Calculated properties

We ran HSE on a Zr atom (bonded to 7 O at 2.10 to 2.27 Å; 2.8 Å from the defect's centre; 4.1 Å into the orthorhombic Hf0.5Zr0.5O2 from the interface) at interstitial H (charge +1; 3.9 Å into the orthorhombic Hf0.5Zr0.5O2 from the interface) in a stack of amorphous SiO2 with an orthorhombic Hf0.5Zr0.5O2(100) overlayer (remark: one small model of the interface; the alloy is an ordered stand-in) and found that its ground-state intrinsic atomic orbital charge q_IAO of Zr is 1.62 e.
We ran r²SCAN on O-deficient site (V_O) with added H close to the a-Al2O3/a-SiO2 interface (1.2 Å into the amorphous Al2O3 from interface 2) (remark: one site in one model; the same calculation in HSE06 missed its lab check) and found that its trap energy ET − EV for the +1/-1 transition, with respect to the a-Al2O3 valence band is 3.35 eV.
When an O atom (bonded to 3 In and 1 Ga at 2.08 to 2.28 Å) in In-Ga-Zn oxide (amorphous, 3:1:1 metal atomic ratio) (defect-free, quenched sample 5) is calculated with r²SCAN (remark: such values missed their lab check; a learned potential made the glass), the ¹⁷O quadrupolar coupling constant C_Q is 2.00 MHz and the η (EFG) is 0.60.
When a vacancy on the W sublattice (V_W) in WSi2 (tungsten disilicide) in I4/mmm, No. 139 is calculated with r²SCAN, the Ω_rel (supercell size: 300 sites) is -3.2 Å3.
When one impact of a neutral 25 eV Ar atom on SiO2(101) (α-cristobalite) with a surface F density of 4.9 nm⁻² (incident along the normal, aimed at a point 0.1 Å from the highest Si atom, on a line that passes 0.72 Å from F 1.3 Å above the top and 0.10 Å from Si 0.1 Å below the top, slab at 0 K) is calculated with PBEsol molecular dynamics (remark: not checked against measurements; one trajectory, not a mean), the number of the slab's bonds left broken between the atoms that remain, after relaxing is 1 and the number of bonds newly made in the slab between the atoms left, after relaxation is 2.
When an O atom (bonded to 3 Ga; 3.95 Å from the defect) at an O vacancy holding one H (charge +1; as H on metal; the missing O was bonded to 3 Ga; nearest metals Ga at 1.9 Å, Ga at 2.1 Å, Ga at 2.1 Å, Ga at 3.0 Å and Ga at 3.2 Å) in am-Ga2O3 is calculated with r²SCAN (remark: such values missed their lab check; a learned potential made the glass), the ¹⁷O quadrupolar coupling constant C_Q is 4.47 MHz and the η (EFG) is 0.59.
When a Hf atom (bonded to 1 N at 2.03 Å and 5 O at 2.11 to 2.21 Å; bonded to the added N; 3.2 Å into the monoclinic HfO2(010) from the electrode's outer plane) at N on O's site (4.5 Å into the monoclinic HfO2(010) from the electrode's outer plane) in a stack of monoclinic-phase HfO2(010) capacitor with Mo(110) electrodes and 5.6 excess O atoms per nm² is calculated with LAK ΔSCF on r2SCAN geometries (remark: atoms' shifts narrowly missed their lab check; one small model of the interface; the oxide's binding energies are probably too high), the offset of the solid's Fermi-referenced Hf 4f binding energy from the vacuum-referenced Hf 4f ionization energy of gaseous HfF4 is -9.02 eV.
When Fe replacing C (Fe_C) in 3C-silicon carbide (charge +3, 3 unpaired electrons, Fe relaxed off the site, like an interstitial beside a vacancy, no free-carrier scattering) is calculated with HSE06 (partly with r2SCAN force constants) + T-matrix and Boltzmann transport (remark: the same calculation in r2SCAN missed its lab check on dopants that give free carriers; the defect's scattering is probably a little low; leaves out scattering by the defect's spin or reorientation; may not be converged in the phonon mesh; rough, as it's largely extrapolated to long waves; from a small supercell, whose images affect the defect strongly), the lattice thermal conductivity κL (300 K, 1e21 defects/cm³) is 68.3 W/m-K.
When a Si dangling bond (backed by three Si, a centre of the Pb family) near the interface of SiO2 on Si(001) (0.9 Å into the Si from interface 1, total charge 0, reaction: Si-H + HF → Si-F + H2) is calculated with r²SCAN (remark: one path at one site in one model; not checked against measurements), the Ea (forward) is 1.41 eV, the activation energy of the reverse reaction is 2.24 eV and the EFS − EIS is -0.83 eV.
When a Ga atom (with a share of the trapped electrons; neighbours O at 1.83, 1.83 and 2.00 Å; nearest metal Ga at 2.42 Å; 1.48 Å from the defect) at an O vacancy with one H 3.6 Å away (charge -1; as H on metal; the missing O was bonded to 2 Ga and 1 Zn; the metals nearest to the vacant site are Ga at 1.5 Å, Ga at 1.6 Å, Zn at 2.1 Å, Ga at 3.2 Å and Ga at 3.2 Å) in amorphous gallium-zinc oxide (2:1 Ga:Zn) is calculated with r²SCAN (remark: a learned potential made the glass; metals trap two of the electrons; includes a lasting rearrangement of the glass), the Δns in the atomic sphere relative to the same atom without the defect is 0.09.
When a vacuum-separated HfO2 (112) slab containing 8 cation planes and constructed from the tetragonal structure (space group P42/nmc) (indexed on a 3.6 × 3.6 × 5.2 Å cell, with 3 NH3 taken up on each face per 36 Å² cell) is calculated with r2SCAN+rVV10 (remark: not checked against measurements; the film left that phase as it relaxed, and what it became depends on the search; the bare film is only metastable), the reaction energy per NH3 taken up by the bare film (negative if exothermic) is -1.545 eV.
We ran harmonic transition-state theory on optB88-vdW//rev-vdW-DF2 on the dissociation of adsorbed Al(CH3)2Cl into adsorbed Al(CH3)2 and Cl on CH3-precovered Al/Rh-terminated RhAl(110) (7.9 CH3/nm²) (1.01 nm² cell) (remark: the same calculation in rev-vdW-DF2 missed its lab check on clean surfaces' barriers; the saddle has no imaginary mode on a rigid slab; the layer rearranges into a higher form than its reference, and a lower one may exist; may be too fast, as any rise to the separated fragments isn't counted) and found that its log10 k_fwd (s⁻¹) at 200 °C is -14.2, its log10 k_fwd (s⁻¹) at 300 °C is -9.9, its log10 k_fwd (s⁻¹) at 400 °C is -6.9 and its log10(sr) at 300 °C, with sr the reactive sticking coefficient without blocking by the layer is -21.5.
We ran r²SCAN on a Ga atom (bonded to 6 O; 3.67 Å from the defect) at an O vacancy holding one H (charge +1; as H on metal; the missing O was bonded to 1 In and 2 Ga; nearest metals Ga at 1.7 Å, Ga at 1.8 Å, In at 2.6 Å, Ga at 3.3 Å and In at 3.7 Å) in amorphous indium-gallium oxide (1:5 In:Ga) (remark: not checked against measurements; a learned potential made the glass; without the cell's charged background, about 0.2 eV higher per unit of positive charge; with the core hole its sign may differ) and found that its Ga 1s binding energy shift in the initial-state approximation, relative to the Ga mean in the pristine film is -0.10 eV and its initial-state chemical shift of the Ga 1s XPS binding energy from the same atom's defect-free value is 0.11 eV.
We ran binary-encounter-Bethe (BEB) theory on G0W0 levels//ωB97X-D3(BJ) on gaseous MoF2 (name: molybdenum difluoride) (remark: not checked against measurements) and found that its 10 eV total electron ionisation (EI) cross-section is 0.128 Å², its 12 eV total electron ionisation (EI) cross-section is 0.548 Å², its 15 eV total electron ionisation (EI) cross-section is 1.20 Å², its 20 eV total electron ionisation (EI) cross-section is 2.79 Å², its 30 eV total electron ionisation (EI) cross-section is 4.96 Å² and its 50 eV total electron ionisation (EI) cross-section is 6.89 Å².
When a C atom (in C8H23N2Si; bonded to 3 H and C; 3.9 Å above the adsorbate-free surface's top heavy atom; one of 2 alike) of reacted SiH2(NEt2)2 (turned into C8H23N2Si (with H from the slab, on Ru)) on Ru(0001) surface with a monolayer of hydrogen adsorbed at fcc hollow sites (coverage 0.63 per nm²) is calculated with r2SCAN on r2SCAN+rVV10 geometries (remark: other products may be lower), the Bader atomic charge q(C) in the electronic ground state is 0.00 e and the difference between the highest and lowest initial-state C 1s shifts of like atoms is 0.32 eV.
When F migration by the interstitial mechanism in Os in P63/mmc (in the fastest direction, along [001]) is calculated with PBEsol + harmonic transition-state theory on rescaled r2SCAN geometries and vibrations (remark: not checked against measurements; most of the impurity would be trapped at vacancies, so a measured diffusivity would be lower; reaching this path from the most stable site may cost more), the common logarithm of the diffusion constant in m² s⁻¹ at 100 °C is -19.6, the common logarithm of the diffusion constant in m² s⁻¹ at 400 °C is -13.6, the common logarithm of the diffusion constant in m² s⁻¹ at 800 °C is -10.8, the diffusion activation energy Q (from the slope of the Arrhenius plot at 400 °C) is 1.01 eV and the base-10 logarithm of the Arrhenius prefactor for diffusion in m²/s at 400 °C is -6.0.
When gaseous Fe(dmbd)(CO)3 (name: tricarbonyl(2,3-dimethylbutadiene)iron) is calculated with binary-encounter-Bethe (BEB) theory on Hartree-Fock orbitals with an ωB97M-V threshold (remark: not checked against measurements; its ionization threshold is unsure), the Maxwellian electron-impact ionization rate coefficient at Te = 2 eV is 6.2e-16 m³/s, the Maxwellian electron-impact ionization rate coefficient at Te = 3 eV is 4.1e-15 m³/s, the Maxwellian electron-impact ionization rate coefficient at Te = 5 eV is 2.5e-14 m³/s and the Maxwellian electron-impact ionization rate coefficient at Te = 10 eV is 1.4e-13 m³/s.
When a freestanding [0001]-oriented nanowire, 1.25 nm in diameter, of Pt2Al3 in P-3m1, No. 164 (40 atoms per repeat, as Al24Pt16) is calculated with r²SCAN, the broken-bond fraction of the ideal bulk-truncated structure (bulk bonds ≤ 3.09 Å) is 20 % and the proportion of under-coordinated atoms in the unrelaxed, as-cut geometry is 60 %.
We ran ωB97M-V/SMD//B3LYP-D4 on Ge-O bond breaking by HF2⁻(aq) in GeO2 modeled as a Ge(OH)3-OGe(OH)3 cluster (6 further explicit waters, etchant at 1 mol/L, associative path) (remark: this method missed its lab check; the change with temperature is unreliable) and found that its activation free energy at 80 °C (largest rise from the reactants or any earlier minimum) is 35.0 kJ/mol and its log10 of the Eyring rate constant per bond (s⁻¹) at 80 °C and 1 M etchant is 7.7.
We ran LAK ΔSCF on r2SCAN geometries on an In atom (with a share of the trapped electrons; neighbours O at 2.11, 2.21, 2.21 and 2.57 Å; nearest metal Zn at 2.55 Å; 3.24 Å from the defect) at interstitial H (charge -1; as a hydroxyl; nearest metals Zn at 2.4 Å, Zn at 2.4 Å, Zn at 2.7 Å, Zn at 2.7 Å and Zn at 3.0 Å) in amorphous indium-zinc oxide (1:5 In:Zn) (remark: not checked against measurements; a learned potential made the glass; it may ionize in a larger cell; metals trap two of the electrons, and in HSE06 such forms are almost never as stable as charge +1; includes a lasting rearrangement of the glass; without the cell's charged background, about 0.2 eV higher per unit of positive charge) and found that its In 3d core-level binding energy shift relative to the In average in the defect-free film is -0.34 eV.
When an ordered monolayer of the alkyne C10H18 (R-C≡CH → RCC* + ½ H2, R = octyl) on (111) face of bare platinum (3.75 molecules per nm², 1 per cell) is calculated with r2SCAN+rVV10 on rev-vdW-DF2 geometries (remark: not checked against measurements), the energy of reaction per attached molecule starting from the unfunctionalised substrate and the gas (negative if downhill) is -2.15 eV and the surface work function prior to functionalisation is 5.85 eV.
We ran HSE on a substitutional W atom (W_C) in cubic diamond (carbon) (charge +1, spin 1/2, about D2d symmetry, nucleus: C with 4 C at 1.52 to 1.54 Å, 5.06 Å from the atom with the most spin, mean of 8 alike) and found that its ¹³C hyperfine A-tensor eigenvalue closest to zero is 1.14 MHz, its A(¹³C) principal value (second largest in magnitude) is 1.22 MHz, its ¹³C hyperfine tensor eigenvalue with the largest absolute value is 1.69 MHz and its core-polarization contribution to the ¹³C isotropic hyperfine coupling constant is -0.02 MHz.
We ran r2SCAN on r2SCAN+rVV10 geometries on an F atom (in F3S; bonded to S; F-S 1.56 Å; one of 2 alike) of reacted SF4 (split into F3S (on O) and F (on Al)) on bare α-Al2O3(0001) (coverage 0.73 per nm²) (remark: other products may be lower; less sure, as electrons probably drifted into a level that the hole pulls down) and found that its net Bader charge of the core-ionized fluorine atom, core-hole charge included is 0.03 e and its increase in the adsorbate's Bader electron population with the core hole (an overestimate of the charge transfer) is 0.27.
We ran rev-vdW-DF2 on the reaction Al(CH3CH(CH2)CH3)(iPr-amd)* → Al(iPr-amd)* + CH3CH(CH2)CH3* on Al-terminated Ni2Al3(10-11) (iPr-amd: N,N'-diisopropylacetamidinate) (remark: a much lower path may exist) and found that its Al-C separation at the saddle point for the dissociating bond is 2.48 Å, its transition-state imaginary-mode wavenumber with immobile slab atoms, sign dropped is 105 1/cm, its net adsorbate charge at the transition state from Bader analysis is -0.43 e and its zero-point energy correction to the forward activation energy is -0.01 eV.
We ran r²SCAN on an O atom (bonded to 2 In and 1 Ga at 1.85 to 2.13 Å) (the lower in coupling of 2 such) in amorphous indium-gallium oxide (3:1 In:Ga) (defect-free, quenched sample 6) (remark: such values missed their lab check; a learned potential made the glass) and found that its ¹⁷O quadrupolar coupling constant C_Q is 4.95 MHz and its η (EFG) is 0.71.
When interstitial Co paired with a substitutional Zn atom (Co_i–Zn_Si) in diamond cubic silicon in Fd-3m, No. 227 (charge 0, spin 1/2, about Cs symmetry, nucleus: Co with 1 Zn at 2.40 Å and 9 Si at 2.46 to 2.84 Å, part of the defect and with the most spin) is calculated with HSE (remark: transition-metal guests' couplings missed their lab check; the ground state is unsure; may be spin-contaminated; the orbital term is left out, and may be large), the isotropic HFC a_iso for cobalt-59 is -191 MHz and the anisotropic ⁵⁹Co hyperfine parameter b (A∥ = a + 2b) is -22.9 MHz.
We ran r2SCAN+rVV10 on the reaction Al* + 3 F* + 3 HI(g) → Al vacancy + AlI3(g) + 3 HF(g) at a top Al atom (originally bonded to 6 F) on α-AlF3(01-12) at its sixfold site (1.92 nm² cell) (remark: this method missed its lab check on which materials etch) and found that its overall reaction energy per removed atom is 6.72 eV.
When Mn replacing Ti (Mn_Ti) in anatase titania in I41/amd, No. 141 (net spin 3 μB at charge 0 and 4 μB at charge -1) is calculated with HSE (remark: such values missed their lab check), the lattice relaxation energy in charge state 0, starting from the relaxed structure of charge state -1 is 1.11 eV, the HR factor, q = 0, starting at the q = -1 geometry is 19, the effective phonon frequency ħΩ for charge state 0 in the 0/-1 configuration coordinate diagram is 53 meV, the lattice relaxation energy in charge state -1, starting from the relaxed structure of charge state 0 is 1.13 eV, the HR factor, q = -1, starting at the q = 0 geometry is 19 and the effective phonon frequency ħΩ for charge state -1 in the 0/-1 configuration coordinate diagram is 52 meV.
When Al(CH3)3 adsorbed on Al-terminated RuAl(100) precovered with 1.9 chd per nm² (1.61 nm² cell, chd: 1,3-cyclohexadiene) is calculated with r2SCAN+rVV10//rev-vdW-DF2 (remark: the same calculation in rev-vdW-DF2 missed its lab check on clean surfaces; the clean surface's cell may differ in width), the change in adsorption energy relative to the clean surface (positive = weaker binding) is -0.07 eV.
When an In atom (bonded to 6 O; to 7 O without the defect; 3.72 Å from the defect) at interstitial H (charge +1; as a hydroxyl; nearest metals Zn at 2.5 Å, Zn at 2.6 Å, In at 2.8 Å, In at 2.8 Å and In at 3.2 Å) in In-Ga-Zn oxide (amorphous, 2:1:2 metal atomic ratio) is calculated with r²SCAN (remark: not checked against measurements; a learned potential made the glass; includes a lasting rearrangement of the glass; without the cell's charged background, about 0.2 eV higher per unit of positive charge; with the core hole its sign may differ), the In 1s binding energy shift in the initial-state approximation, relative to the In mean in the pristine film is 0.35 eV and the initial-state chemical shift of the In 1s XPS binding energy from the same atom's defect-free value is 0.41 eV.
We ran r2SCAN+rVV10 on a free-standing ZrO2 slab (parent phase: antipolar orthorhombic Pbca, orientation: (201), cation layers: 8) (indexed on a 10.1 × 5.3 × 5.1 Å cell, with 6 H2O taken up on each face per 75 Å² cell) (remark: not checked against measurements; some molecules are loosely bound and turn easily; sensitive to the arrangement of H; the k-mesh can miss a band edge) and found that its average ionization potential of the two surfaces is 6.97 eV, its electron affinity averaged over both surfaces is 2.72 eV and its computed Eg (counting any surface states) is 4.3 eV.
We ran G0W0@ωB97X-D3(BJ)//ωB97X-D3(BJ) on gaseous CoS2 (name: cobalt disulfide) (remark: not checked against measurements; a ground state's spin is unsure) and found that its vertical ionization energy from occupied level 19 (counted from the HOMO, degenerate levels as one) is 21.7 eV and its vertical ionization energy from occupied level 20 (counted from the HOMO, degenerate levels as one) is 22.1 eV.